DFT results

| crystal | space group | theory | remark | E_form [eV/atom] |
|---|---|---|---|---|
| La6Al2O | Fm-3m | r2SCAN+rVV10 | - | -0.83 |
| Fe3InSn2 | P6/mmm | DFT (PBEsol) | not the ground state | -0.03 |
| ZnRh2In | Fm-3m | DFT (PBEsol) | - | -0.43 |
| La2SSeH2 | P-3m1 | r2SCAN meta-GGA | - | -1.81 |
| Rb2NbSeBr4Cl | I4mm | r2SCAN meta-GGA | - | -1.61 |
| ordered Co2Ga0.5Al0.5Sn | Pmmm | DFT (PBEsol) | - | -0.15 |
| ScHfCu2 | I4/mmm | DFT-LDA | doubtful: it includes the strain energy of another functional's geometry | -0.16 |
| BaPt2In2 | I4/mmm | optPBE-vdW | - | -0.71 |
| Al8Cu3Ir | P422 | OFR2 | - | -0.28 |
| AgNaSn2Cl6 | R3 | WC | - | -1.26 |
| Cd2MgZn3S2Se4 | P1 | DFT (PBEsol) | - | -0.76 |
| MgGaAlSeS2Te | P1 | PET-OMAD-S+D3(BJ) (machine-learned potential) | - | -0.86 |